In_Ta substitutional defect in amorphous TaC, averaged over sites by PBEsol on r2SCAN geometries (remark: not checked against measurements; a learned potential made the glass) → substitution energy (against bulk In and bulk Ta) 3.57 eV
H in place of one Ti atom 1.3 Å below the Si-terminated C49-TiSi2(021) surface, axes a < c < b, H sits at the side of the vacancy, whose formation is included by RPBE on rescaled rev-vdW-DF2 geometries (remark: the same calculation in rev-vdW-DF2 missed its lab check on pure metals; the real surface would probably be partly covered by its own adatoms; metastable, as the impurity lies lower away from the site) → substitution energy (H taken from gaseous ½ H2, Ti returned to solid Ti) 2.93 eV, segregation energy (from the like site 4.5 Å deep, negative if this site is favored) -0.77 eV
Si on Ta's site in amorphous Ni50Ta50, mean over sites by r2SCAN meta-GGA (remark: not checked against measurements; a learned potential made the glass; only 2 sites gave a value) → substitution energy (against bulk Si and bulk Ta) -1.04 eV
Ir substituting for one Si atom at a depth of 4.5 Å in Si-terminated IrSi(011), indices refer to a cell with b < a < c by BEEF-vdW on rescaled rev-vdW-DF2 geometries (remark: the same calculation in rev-vdW-DF2 missed its lab check on pure metals; a whole plane shifted sideways, so it may depend on the slab's size) → substitution energy (Ir taken from solid Ir, Si returned to solid Si) 3.19 eV
Nb_Cu defect 4.1 Å below the Cu(111) surface by RPBE on rescaled rev-vdW-DF2 geometries (remark: the same calculation in rev-vdW-DF2 missed its lab check on pure metals) → substitution energy (Nb taken from solid Nb, Cu returned to solid Cu) 1.17 eV
Ge_Ru substitutional defect in amorphous Ru70Ta30, averaged over sites by RPBE on r2SCAN geometries (remark: not checked against measurements; a learned potential made the glass) → substitution energy (against bulk Ge and bulk Ru) -0.36 eV
Hf in place of one Ni atom 1.7 Å below the ferromagnetic Ni(100) surface by r2SCAN+rVV10 on rescaled rev-vdW-DF2 geometries (remark: the same calculation in rev-vdW-DF2 missed its lab check on pure metals) → substitution energy (Hf taken from solid Hf, Ni returned to ferromagnetic solid Ni) -1.04 eV, segregation energy (from the like site 5.2 Å deep, negative if this site is favored) -0.16 eV
Ir in place of one Mo atom 4.0 Å below the stepped Mo(321) surface by r2SCAN+rVV10 on rescaled rev-vdW-DF2 geometries (remark: the same calculation in rev-vdW-DF2 missed its lab check on pure metals) → substitution energy (Ir taken from solid Ir, Mo returned to solid Mo) 0.23 eV
substitutional Rh at a top-layer Si site of the Si/Ti-terminated Ti5Si3(0001) surface by r2SCAN+rVV10 on rescaled rev-vdW-DF2 geometries (remark: the same calculation in rev-vdW-DF2 missed its lab check on pure metals; the slab may have a lower magnetic state) → substitution energy (Rh taken from solid Rh, Si returned to solid Si) 0.82 eV, segregation energy (from the like site 5.1 Å deep, negative if this site is favored) -0.38 eV
Mg_Nb substitutional defect in amorphous Ni60Nb40, averaged over sites by PBEsol on r2SCAN geometries (remark: not checked against measurements; a learned potential made the glass; only 2 sites gave a value) → substitution energy (against bulk Mg and bulk Nb) 0.41 eV
one sulfur atom incorporated on the zirconium sublattice of ZrSi2 at 1.1 Å below the silicon-terminated (021) face, axes c < a < b, S relaxes off the site by BEEF-vdW on rescaled rev-vdW-DF2 geometries (remark: the same calculation in rev-vdW-DF2 missed its lab check on pure metals; metastable, as the impurity lies lower away from the site) → substitution energy (S taken from gaseous H2S minus H2, Zr returned to solid Zr) 2.52 eV, segregation energy (from the like site 4.6 Å deep, negative if this site is favored) -1.67 eV
Na_Ru substitutional defect in amorphous Ru72B28, averaged over sites by RPBE on r2SCAN geometries (remark: not checked against measurements; a learned potential made the glass) → substitution energy (against bulk Na and bulk Ru) 2.11 eV
Ga_Ru defect 0.3 Å below the Ru(10-11) surface by r2SCAN+rVV10 on rescaled rev-vdW-DF2 geometries (remark: the same calculation in rev-vdW-DF2 missed its lab check on pure metals) → substitution energy (Ga taken from gaseous GaH3 minus 3/2 H2, Ru returned to solid Ru) -3.05 eV, segregation energy (from the like site 4.4 Å deep, negative if this site is favored) -1.37 eV
Sc substituting for one Al atom at a depth of 2.9 Å in Al-terminated NiAl(100) by rev-vdW-DF2 (remark: this method missed its lab check on pure metals; the clean slab may be magnetic) → substitution energy (Sc taken from solid Sc, Al returned to solid Al) 0.27 eV
Pd_W substitutional defect in amorphous W50Si20N30, averaged over sites by r2SCAN meta-GGA (remark: not checked against measurements; a learned potential made the glass) → substitution energy (against bulk Pd and bulk W) 0.57 eV
Sn on Ti's site in amorphous TiB2, mean over sites by RPBE on r2SCAN geometries (remark: not checked against measurements; a learned potential made the glass) → substitution energy (against bulk Sn and bulk Ti) 4.16 eV
Nb in place of one Mo atom 2.4 Å below the Si-terminated hexagonal MoSi2(10-11) surface by BEEF-vdW on rescaled rev-vdW-DF2 geometries (remark: the same calculation in rev-vdW-DF2 missed its lab check on pure metals) → substitution energy (Nb taken from solid Nb, Mo returned to solid Mo) 0.06 eV, segregation energy (from the like site 4.6 Å deep, negative if this site is favored) 0.19 eV
substitutional Mo at a top-layer Si site of the Si/Ti-terminated TiSi(210) surface, a > c > b by rev-vdW-DF2 (remark: this method missed its lab check on pure metals) → substitution energy (Mo taken from solid Mo, Si returned to solid Si) 2.78 eV, segregation energy (from the like site 5.0 Å deep, negative if this site is favored) 0.00 eV
K_Ru substitutional defect in amorphous Ru80P20, averaged over sites by r2SCAN meta-GGA (remark: not checked against measurements; a learned potential made the glass) → substitution energy (against bulk K and bulk Ru) 4.06 eV
Ir substituting for one Al atom at a depth of 1.1 Å in Al-terminated Al3Ti(110) by r2SCAN+rVV10 on rescaled rev-vdW-DF2 geometries (remark: the same calculation in rev-vdW-DF2 missed its lab check on pure metals) → substitution energy (Ir taken from solid Ir, Al returned to solid Al) -0.59 eV, segregation energy (from the like site 4.0 Å deep, negative if this site is favored) -0.84 eV
Nb substituting for one Si atom at a depth of 1.9 Å in Si-terminated PtSi(011), indices refer to a cell with b < a < c by rev-vdW-DF2 (remark: this method missed its lab check on pure metals) → substitution energy (Nb taken from solid Nb, Si returned to solid Si) 1.80 eV, segregation energy (from the like site 5.1 Å deep, negative if this site is favored) -0.08 eV
Re_W substitutional defect in amorphous WSi2, averaged over sites by r2SCAN meta-GGA (remark: not checked against measurements; a learned potential made the glass) → substitution energy (against bulk Re and bulk W) -0.32 eV
Sn_Ti defect 2.2 Å below the Ti(0001) surface by RPBE on rescaled rev-vdW-DF2 geometries (remark: the same calculation in rev-vdW-DF2 missed its lab check on pure metals; magnetic, but relaxed without spin) → substitution energy (Sn taken from solid α-Sn, Ti returned to solid Ti) -0.56 eV
Pt_W substitutional defect in amorphous W2C, averaged over sites by PBEsol on r2SCAN geometries (remark: not checked against measurements; a learned potential made the glass) → substitution energy (against bulk Pt and bulk W) 0.47 eV
Ni-terminated δ-Ni2Si(100) with H substituted for one Si atom 0.6 Å below the surface, cell axes b < a < c, H displaced to one side of the vacancy, counting the cost of forming it by BEEF-vdW on rescaled rev-vdW-DF2 geometries (remark: the same calculation in rev-vdW-DF2 missed its lab check on pure metals; the clean slab may be magnetic) → substitution energy (H taken from gaseous ½ H2, Si returned to solid Si) 2.13 eV
Ga in place of one Si atom 1.6 Å below the Ni/Si-terminated NiSi(010) surface, axes b < a < c by rev-vdW-DF2 (remark: this method missed its lab check on pure metals) → substitution energy (Ga taken from gaseous GaH3 minus 3/2 H2, Si returned to solid Si) -1.06 eV, segregation energy (from the like site 5.0 Å deep, negative if this site is favored) 0.14 eV
Zn substituted for one Ta atom 0.6 Å beneath the N-terminated (10-11) surface of ε-TaN by RPBE on rescaled rev-vdW-DF2 geometries (remark: the same calculation in rev-vdW-DF2 missed its lab check on pure metals) → substitution energy (Zn taken from solid Zn, Ta returned to solid Ta) 1.58 eV, segregation energy (from the like site 3.7 Å deep, negative if this site is favored) -2.09 eV
Y_W substitutional defect in amorphous Ta40W35Si25, averaged over sites by r2SCAN meta-GGA (remark: not checked against measurements; a learned potential made the glass; only 2 sites gave a value) → substitution energy (against bulk Y and bulk W) 1.42 eV
Zr_W defect 2.2 Å below the W(110) surface by r2SCAN+rVV10 on rescaled rev-vdW-DF2 geometries (remark: the same calculation in rev-vdW-DF2 missed its lab check on pure metals) → substitution energy (Zr taken from solid Zr, W returned to solid W) 0.10 eV, segregation energy (from the like site 4.4 Å deep, negative if this site is favored) 0.07 eV
Rh substituting for one Si atom at a depth of 3.0 Å in Co/Si-terminated CoSi(100) by BEEF-vdW on rescaled rev-vdW-DF2 geometries (remark: the same calculation in rev-vdW-DF2 missed its lab check on pure metals; the clean slab may be magnetic) → substitution energy (Rh taken from solid Rh, Si returned to solid Si) 2.12 eV
Ir in place of one Al atom in the top plane of the Al/Rh-terminated RhAl(110) surface by rev-vdW-DF2 (remark: this method missed its lab check on pure metals) → substitution energy (Ir taken from solid Ir, Al returned to solid Al) 3.03 eV, segregation energy (from the like site 4.3 Å deep, negative if this site is favored) -0.63 eV
Nb in place of one Rh atom 4.3 Å below the Rh(111) surface by rev-vdW-DF2 (remark: this method missed its lab check on pure metals) → substitution energy (Nb taken from solid Nb, Rh returned to solid Rh) -1.86 eV